First-principles data

V4W3Ru2 (P-3m1) by r²SCAN → V–Ru nearest-neighbor distance 2.58 angstrom, V–W nearest-neighbor distance 2.62 angstrom
C18H10N2O2S2 (Cc) by r²SCAN+rVV10 → C–H nearest-neighbor distance 1.08 angstrom, C–O nearest-neighbor distance 1.22 angstrom, C–N nearest-neighbor distance 1.34 angstrom, closest C–C contact distance 1.39 angstrom, C–S nearest-neighbor distance 1.74 angstrom
TaCo3In2 (P4/mmm) by r²SCAN → Ta–Co nearest-neighbor distance 2.59 angstrom, Co–In nearest-neighbor distance 2.69 angstrom
Ca2CeO4 (Pbam) by r²SCAN → Ce–O nearest-neighbor distance 2.20 angstrom, Ca–O nearest-neighbor distance 2.31 angstrom
Mg8Pd2Ga (Cm) by r²SCAN → Mg–Pd nearest-neighbor distance 2.66 angstrom, Mg–Ga nearest-neighbor distance 2.76 angstrom
ZrTaCr (Imma) by r²SCAN → closest Cr–Cr contact distance 2.64 angstrom, Ta–Cr nearest-neighbor distance 2.68 angstrom, Zr–Cr nearest-neighbor distance 3.12 angstrom
Hf5Fe4Pt (P4/mmm) by r²SCAN → Hf–Fe nearest-neighbor distance 2.69 angstrom, Hf–Pt nearest-neighbor distance 2.84 angstrom
BaNiGa (P2_13) by r²SCAN → Ni–Ga nearest-neighbor distance 2.38 angstrom, Ba–Ni nearest-neighbor distance 2.89 angstrom
LaPdSn3 (I4mm) by r²SCAN → Pd–Sn nearest-neighbor distance 2.58 angstrom, La–Sn nearest-neighbor distance 3.54 angstrom
HfNi7P2 (I4/mmm) by r²SCAN → Ni–P nearest-neighbor distance 2.24 angstrom, Hf–Ni nearest-neighbor distance 2.60 angstrom
BaAgSn3 (I4mm) by r²SCAN → Ag–Sn nearest-neighbor distance 2.75 angstrom, Ba–Sn nearest-neighbor distance 3.76 angstrom
Rb6(PF6)F6 (R-3) by r²SCAN → P–F nearest-neighbor distance 1.62 angstrom, Rb–F nearest-neighbor distance 2.63 angstrom
Mn2O3F (Amm2) by r²SCAN+U → Mn–O nearest-neighbor distance 1.87 angstrom, Mn–F nearest-neighbor distance 1.95 angstrom
Sc3NbCo8 (R3m) by r²SCAN → closest Co–Co contact distance 2.40 angstrom, Nb–Co nearest-neighbor distance 2.81 angstrom, Sc–Co nearest-neighbor distance 2.81 angstrom
Ca5Cu2Zn (I4/mcm) by r²SCAN → closest Cu–Cu contact distance 2.44 angstrom, Ca–Cu nearest-neighbor distance 3.06 angstrom, Ca–Zn nearest-neighbor distance 3.29 angstrom
LaTaIr2Al (I-4m2) by r²SCAN → Ir–Al nearest-neighbor distance 2.58 angstrom, Ta–Ir nearest-neighbor distance 2.58 angstrom, La–Ir nearest-neighbor distance 3.25 angstrom
RbIrCl6 (R-3m) by r²SCAN+rVV10 → Ir–Cl nearest-neighbor distance 2.30 angstrom, Rb–Cl nearest-neighbor distance 3.41 angstrom
Ba3LaPu2O9 (P3m1) by r²SCAN+U → Pu–O nearest-neighbor distance 2.11 angstrom, La–O nearest-neighbor distance 2.31 angstrom, Ba–O nearest-neighbor distance 2.82 angstrom
Ca2Ir4GaP3 (P-4m2) by r²SCAN → Ir–P nearest-neighbor distance 2.27 angstrom, Ir–Ga nearest-neighbor distance 2.44 angstrom, Ca–Ir nearest-neighbor distance 3.08 angstrom
YMnIr (Imma) by r²SCAN → closest Mn–Mn contact distance 2.57 angstrom, Mn–Ir nearest-neighbor distance 2.67 angstrom, Y–Ir nearest-neighbor distance 3.08 angstrom
PdPtCu2 (Cmmm) by r²SCAN → Pd–Cu nearest-neighbor distance 2.62 angstrom, Pt–Cu nearest-neighbor distance 2.62 angstrom
YIrPtSi2 (P4/nmm) by r²SCAN → Pt–Si nearest-neighbor distance 2.41 angstrom, Ir–Si nearest-neighbor distance 2.42 angstrom, Y–Pt nearest-neighbor distance 3.14 angstrom
NbVMn2 (P4/mmm) by r²SCAN → V–Mn nearest-neighbor distance 2.61 angstrom, Nb–Mn nearest-neighbor distance 2.71 angstrom
CrFe6Ge (P4/mmm) by r²SCAN → Cr–Fe nearest-neighbor distance 2.49 angstrom, closest Fe–Fe contact distance 2.49 angstrom, Fe–Ge nearest-neighbor distance 2.50 angstrom